crystal, system, method, remark, mean ICOHP of the intact back bonds to S before the modification (surface Mo bonded to 4 O of the added atoms) [eV], mean ICOHP of the intact back bonds to S after the modification (surface Mo bonded to 4 O of the added atoms) [eV]
"monolayer MoS2, after replacing 8.6 S per nm² by 2 O each", 1.40 nm² cell, r2SCAN+rVV10, "a rebuilt layer, which a real surface needn't reach; from a provisional projection", -3.46, -3.07